* V_Si near the SiO2/Si0.5Ge0.5(001) interface (Si0.5Ge0.5 pseudomorphic to Si), d_int = 2.2 Å in Si0.5Ge0.5 (interface #1), 1NN shell: 2 Ge, 2 Si: r2SCAN meta-GGA (remark: one site in one model; shallow levels aren't counted) stable charge with the Fermi level at the VBM of Si0.5Ge0.5 0.00 e, stable charge with the Fermi level at the CBM of Si0.5Ge0.5 -1 e